| crystal | symmetry | case | theory | mean density of states in a window of roughly ±0.4 eV centred on E_F [states/eV per atom] |
|---|---|---|---|---|
| Nb5B2As | Fmmm | neutral B vacancy, 32-atom cell | rev-vdW-DF2 | 0.438 |
| monoclinic Sc4AsS2 | P21/m | Ge_As, sublattice concentration 1/4 | DFT-LDA | 0.628 |